DFT-HSE06 gives Co_i in aluminum nitride (AlN) a shortest Co–N separation, defect charge +3 of 2.02 Å, a shortest Co–N separation, defect charge +2 of 2.01 Å, a shortest Co–N separation, defect charge +1 of 2.06 Å, a shortest Co–N separation, defect charge 0 of 1.87 Å and a shortest Co–N separation, defect charge -1 of 1.94 Å.
DFT-r2SCAN predicts that Co_i in indium nitride (InN) has a shortest Co–N separation, defect charge +3 of 1.89 Å and a shortest Co–N separation, defect charge +2 of 1.87 Å.
DFT-r2SCAN gives Co_i in anosovite-type Ta3N5 (remark: this charge state isn't settled) a shortest Co–N separation, defect charge +2 of 1.96 Å.
DFT-HSE06 gives Co_Sc in ordered Sc0.125Al0.875N [#8] (ordered alloy) a shortest Co–N separation, defect charge -1 of 2.01 Å and a magnitude of the Co displacement from its lattice site for defect charge -1 of 0.07 Å.
DD-RSH-CAM gives Co_i in hexagonal BN a shortest Co–N separation, defect charge +2 of 2.22 Å, a shortest Co–N separation, defect charge +1 of 2.26 Å, a shortest Co–B separation, defect charge 0 of 2.14 Å and a shortest Co–B separation, defect charge -1 of 1.96 Å.
DFT-HSE06 gives Co on Al's site in YAl3N4 [Cm] (an ordered alloy, on the 2a site with 4 N neighbours at a mean 1.96 Å) a shortest Co–N separation, defect charge -1 of 2.05 Å, a magnitude of the Co displacement from its lattice site for defect charge -1 of 0.04 Å, a shortest Co–N separation, defect charge -3 of 1.95 Å and a magnitude of the Co displacement from its lattice site for defect charge -3 of 0.75 Å.
DD-RSH-CAM predicts that Co_In in ordered In0.125Al0.875N [#8] (ordered alloy) has a shortest Co–N separation, defect charge +3 of 1.95 Å, a magnitude of the Co displacement from its lattice site for defect charge +3 of 0.03 Å, a shortest Co–N separation, defect charge +1 of 1.88 Å, a magnitude of the Co displacement from its lattice site for defect charge +1 of 0.02 Å, a shortest Co–N separation, defect charge 0 of 1.93 Å and a magnitude of the Co displacement from its lattice site for defect charge 0 of 0.03 Å.